{"compound": "La4Y2Ge3Se3", "space_group": "Cm", "method": "PET-OMAD-S (machine-learned potential)", "shear modulus (VRH average) [GPa]": 22.07, "isotropic Young's modulus in the Voigt–Reuss–Hill (VRH) scheme [GPa]": 58.97, "ΔE relative to the C2/m configuration [meV/atom]": -2.099, "Poisson's ratio ν_H in the Hill approximation": 0.336, "longitudinal sound velocity v_l (polycrystalline) [km/s]": 3.860, "isotropic aggregate V_S [km/s]": 1.918}